Calculated properties

HSE06+D3(BJ) run on Hf1 S7 Se1 Zr3 (space group P3m1, trigonal), substitutional Nb impurity at the Zr site (site 1 of 3), substituted fraction x = 1/9 (remark: doubtful: it includes the strain energy of another functional's geometry) finished: substitution energy E_sub = 2.6 eV
HSE06 hybrid DFT run on Ba1 La2 Mg1 O5 (space group Immm, orthorhombic) finished: computed electronic band gap = 4.1 eV
r2SCAN+rVV10 run on MgPb2SnTe4 (space group P2/m), Al substituting for Pb (site 1 of 2), 1 in 8 finished: computed energy of the lowest unoccupied state relative to the highest occupied state = 0.000 eV
DFT-LDA run on Cu3 Ni1 (space group Pmmn, orthorhombic) (remark: doubtful: it includes the strain energy of another functional's geometry) finished: heat of formation = 0.0 eV/atom
EV93 run on CuSbF6 (space group Fm-3m), Bi substituting for Sb, 1 in 4 finished: N(E) within ~0.4 eV of E_F = 0.232 states/eV per atom, spin polarisation in the vicinity of the Fermi level = -81.51 %, total spin moment m_s of the cell = 2 μ_B, maximum spin magnetic moment on a single atom = 0.520 μ_B
PBEsol+DMFT run on Cr1 Pd9 Ta2 (space group P4/mmm, tetragonal) finished: max. long-lived d moment (PM state) = 4.431 μ_B, largest instantaneous d-shell magnetic moment = 4.500 μ_B
HSE06 hybrid DFT run on GdAu2In (space group Fm-3m), (110) surface, 9.8 Å film finished: net spin moment = 1.8 μB/atom
PET-MAD-S 1.6 (machine-learned potential) run on Fr1 H2 Na1(100) (space group P4/nmm, tetragonal), 9.0 Å thin film finished: γ_surf = 0.2 J/m^2
EV93 run on Fe1 P1 Te1(001) (space group P21/c, monoclinic), 8.2 Å thin film finished: computed electronic band gap = 0.0 eV
DFT-LDA run on N3 Zr4 (space group C2/m, monoclinic) finished: N(E) within ~0.4 eV of E_F = 0.382 states/eV per atom
PET-OMat-S (machine-learned potential) run on Mo3 Nb1 Ta2 (space group P4/mmm, tetragonal) finished: shear modulus (VRH average) = 58.17 GPa, E_Hill = 160.3 GPa, elastic tensor component C11 = 343.8 GPa, elastic tensor component C12 = 155.3 GPa, elastic tensor component C13 = 155.5 GPa, elastic tensor component C33 = 345.1 GPa
DFT-LDA run on Cu2Al3 (space group P-3m1), Sb substituting for Al (6-fold site), 1 in 18 finished: N(E) within ~0.4 eV of E_F = 0.285 states/eV per atom